Computed values

Crystal  Space group  Theory  Remark  E_mix (ref. LiAg and CaAg, both Pm-3m) [meV per atom]
LiCa2Ag3  P-3m1  PET-OMat-S (machine-learned potential)  doubtful: the cell and its end members may not have kept one structure  40.29